Within PBE, an isolated sheet of PbO (+6% in-plane uniaxial strain perpendicular to the shortest lattice vector, other dimensions fixed) is found to have a calculated electronic band gap of 2.15 eV. Within r2SCAN, monoclinic Mg₂C₂O₃Se₃ [C2, #5] (same cell size and shape as Mg₂C₂O₃S₃) is found to have a calculated electronic band gap of 2.41 eV. Within HSE06@PBE, cubic SrSnO₃ [Pm3̄m, #221] is found to have a calculated electronic band gap of 3.17 eV. When SrSnO3 (Pnma) is measured, the band gap is 4.0 eV (approximate value). Within optB88-vdW, trigonal Ti₃Ta₃Al₂C₄ [P3̄m1, #164] (+1.6% (112̄0) biaxial strain) is found to have a calculated electronic band gap of 0.00 eV. Within HSE06@PBE, rhombohedral ZnCdGeSiO₆ [R3, #146] (uniaxial strain ∥ [0001]: +3%) is found to have a calculated electronic band gap of 4.01 eV. Within HSE06, trigonal ordered Al₀.₅Ga₀.₅N [P3m1, #156] is found to have a calculated electronic band gap of 3.99 eV. NiAl [Amm2] (started as Pm) was studied in PBE, where its calculated electronic band gap equals 0.00 eV. Measurements on NiAl (CsCl structure, Pm-3m) find a band gap of 0 eV (metallic, no gap). y-Y₂Si₂O₇ (under uniaxial strain of +2% in the [100] direction, other dimensions fixed) was studied in HSE06@PBE, where its calculated electronic band gap equals 7.00 eV. orthorhombic HfSnO₄ [Cmmm, #65] (+0.5% (001) biaxial strain) was studied in HSE06, where its calculated electronic band gap equals 4.04 eV. Within LDA, paraelectric LiNbO₃ (under 5 GPa) is found to have a calculated electronic band gap of 2.57 eV. As measured, LiNbO3 (trigonal, R3c) at ambient pressure has a band gap of 4.0 eV. Within PBE, TiTaRu2 [P4/mmm] (+1% biaxial strain in the (001) plane, other dimensions held) is found to have a calculated electronic band gap of 0.00 eV. Within r2SCAN, ZrGeSiO6 [P2] is found to have a calculated electronic band gap of 5.15 eV. ScB2N3 [C2/m] (on the lattice of AlB2N3) was studied in HSE06 (remark: doubtful: the cells may differ in a second way, such as a distortion that only some of them made, so their differences needn't come from the stated change), where its calculated electronic band gap equals 2.70 eV. Within LDA (VWN), NiAs-type AlP [P63/mmc] (at 2 GPa, started as NiAs type) is found to have a calculated electronic band gap of 0.00 eV. Experimentally, AlP (F-43m) at ambient pressure has a band gap of 2.5 eV (300 K). orthorhombic PdNi₂ [Immm, #71] (uniaxial strain ∥ [001]: +0.75%) was studied in WC, where its calculated electronic band gap equals 0.00 eV. Within PBE, orthorhombic NiCu₂Al [Cmmm, #65] ((010)-plane biaxial strain: +3%, cell clamped out of plane) is found to have a calculated electronic band gap of 0.00 eV. monoclinic ordered Hf₀.₅Zr₀.₅S₂ [P2₁/m, #11] was studied in HSE06@PBE, where its calculated electronic band gap equals 1.87 eV. Mg4SeTe3 [Cm] was studied in PBE, where its calculated electronic band gap equals 2.04 eV. Na2PtO3 [Fddd] was studied in HSE06@PBE, where its calculated electronic band gap equals 3.07 eV. cubic K₂RbBiBr₆ [Fm3̄m, #225] was studied in r2SCAN, where its calculated electronic band gap equals 3.86 eV. Within r2SCAN+D3(BJ), monoclinic ordered Hf₀.₅Zr₀.₅O₂ [Pc, #7] is found to have a calculated electronic band gap of 4.34 eV. Within rVV10, rhombohedral LiPO₃ [R3m, #160] is found to have a calculated electronic band gap of 2.84 eV. Within r2SCAN, monoclinic BaPdZnAs₂ [C2/m, #12] is found to have a calculated electronic band gap of 0.00 eV. ZnGeAs2 [Pna21] was studied in HSE06+D3(BJ), where its calculated electronic band gap equals 0.83 eV. As measured, ZnGeAs2 (chalcopyrite, I-42d) has a band gap of 1.15 eV (300 K). Within HSE06@PBE, tetragonal ordered Hf₀.₇₅Zr₀.₂₅O₂ [I4̄2m, #121] is found to have a calculated electronic band gap of 6.38 eV. Within PBEsol, cubic ZrO₂ (under 10 GPa) is found to have a calculated electronic band gap of 3.43 eV. In experiments on ZrO2 (cubic fluorite, Fm-3m) at ambient pressure, the band gap is 5.8 eV (indirect). Within PBE0, cubic SrTiO₃ (uniaxial strain ∥ [111]: +2.4%) is found to have a calculated electronic band gap of 3.98 eV. In experiments on unstrained SrTiO3 (Pm-3m), the band gap is 3.2 eV (298 K). Within PBE0, tetragonal ordered CdSe₀.₄Te₀.₆ [I4̄m2, #119] is found to have a calculated electronic band gap of 1.76 eV. Measurements on CdSe0.4Te0.6 (alloy) find a band gap of 1.32 eV (minimum of gap versus composition). Within PBE, monoclinic Ga₅AlAs₆ [Cm, #8] (+1.5% (001) biaxial strain) (remark: doubtful: the gap is so narrow that the bands may be crossed or inverted) is found to have a calculated electronic band gap of 0.14 eV. Within PBE, tetragonal TiVO₄ [I4̄m2, #119] (+1.5% (001) biaxial strain) is found to have a calculated electronic band gap of 0.00 eV. orthorhombic CoNiSi₂ [Pmn2₁, #31] ((100)-plane biaxial strain: +2%, cell clamped out of plane) was studied in LDA, where its calculated electronic band gap equals 0.00 eV. Within PBE, β-Ge₃N₄ [P6₃/m, #176] ((0001)-plane biaxial strain: +3%, cell clamped out of plane) is found to have a calculated electronic band gap of 1.37 eV.